bilayer of WSSe (S-W-Se from the bottom) on WSe2 sliding from AbA BcB to AbA CaC stacking, stacking sequence read from the bottom up, capital letters denote anions, lattice-matched by strain
functional: rev-vdW-DF2
remark: not checked against measurements
lattice constant: 3.265 Å
change in the electrostatic potential step (vacuum above minus below): 128.3 mV
switchable 2D polarization (half the magnitude of the change in the vertical dipole per area): 0.568 pC/m

epitaxial In0.5Ga0.5P/GaAs(001) stack with In0.5Ga0.5P strained to the in-plane lattice constant of GaAs, interface index 2
functional: r²SCAN
remark: the alloy is an ordered stand-in; the same calculation in HSE06 missed its lab check
valence band offset (VBM of GaAs less that of In0.5Ga0.5P): 0.31 eV